DFT results

PBE0-D3(BJ) on r²SCAN+rVV10 geometries run on a-SiCN:H with 39 at.% H (modeled as Si36N22C28H54), reaction Si-H + H2 → Si-H + H2 of one molecule with one Si-H bond, local environment of one typical 1.49 Å bond: 1 H, 1 N and 2 C around the attacked Si, 1 Si on the leaving H (remark: the glass is a bond-switching model) finished: calculated gap of the cell at Γ (before the molecule comes) = 5.67 eV, calculated gap of the cell at Γ (with the molecule beside it, before it reacts) = 5.66 eV, calculated gap of the cell at Γ (at the transition state) = 5.54 eV, calculated gap of the cell at Γ (in the product) = 5.67 eV
PBE0-D3(BJ) on r²SCAN+rVV10 geometries run on Si27C18O45H54 model of porous organosilicate glass (SiCOH) with two methyls for every three silicon atoms, reaction Si-CH3 + HCl → Si-Cl + CH4 of one molecule with one Si-CH3 bond, site selected for a low-lying product state, Si–C distance 1.84 Å, first shell of 3 O and 1 C for the attacked Si, 3 H and 1 Si for the leaving C, Si–C–neighbor angles 110°, 111°, 111° (remark: the glass is a bond-switching model) finished: calculated gap of the cell at Γ (before the molecule comes) = 7.77 eV, calculated gap of the cell at Γ (with the molecule beside it, before it reacts) = 7.74 eV, calculated gap of the cell at Γ (at the transition state) = 6.23 eV, calculated gap of the cell at Γ (in the product) = 7.85 eV